Computed values

Crystal & Symmetry & Method & Result \\
\hline
CsMnPuS3 & Cmcm & r2SCAN+rVV10 & hole mass (along a) 0.45 m_e; hole mass (along c) 3.6 m_e \\
Ca2Rh3CuSb4 & P-4m2 & DFT-r2SCAN & states at the Fermi level 0.48 per eV per atom \\
CoRhPt & I4mm & DFT-r2SCAN & reflectance (450 nm) 69 %; reflectance (550 nm) 72 %; reflectance (633 nm) 76 %; reflectance (650 nm) 76 % \\
C13H6F5NO2 & P-1 & r2SCAN+rVV10 & electrons per atom (filled shells, C 2p) 2.5; band centre from the valence band top (filled shells, C 2p) -5.47 eV; electrons per atom (filled shells, H 1s) 0.6; band centre from the valence band top (filled shells, H 1s) -6.63 eV; electrons per atom (filled shells, O 2p) 4.6; band centre from the valence band top (filled shells, O 2p) -4.38 eV \\